Computed values

According to PBE, TiW2NbSi4 (space group Pmm2) has a longest Si–neighbour distance in the first coordination sphere of 3.044 Å.
At the PBEsol level, Ti4CN2 (space group No. 139) (cell parameters taken from Hf4CN2) shows a density of states N(E) averaged over approximately EF ± 0.2 eV of 0.732 states/eV per atom.
According to PBE, Sc2H3P3O9 (space group No. 176) (remark: doubtful) has a directionally averaged hole effective mass (harmonic mean) of 7.364 m0.
According to PBE+D3(BJ), Li2AuSb (space group No. 216) has a minimum optical phonon frequency ω_min at the Γ point (imaginary modes negative) of 101.2 1/cm.